First-principles data

Formula	System	Method	Remark	Trap charge state in equilibrium with EF at Ev of 4H-SiC [e]	Defect charge state with the Fermi level at the conduction band edge of 4H-SiC [e]
C dangling bond (backed by three Si, a C adatom over a second-layer C) with added Cl near the interface of SiO2 on the polar faces of 4H-SiC	0.4 Å into the amorphous SiO2 from interface 1, the Si face, (0001), of 4H-SiC against SiO2	TASK	one site in one model; shallow levels aren't counted; a lower structure may be missing; the passivant also bonds to other atoms; the defect moves or rebonds away from this site	2	0.00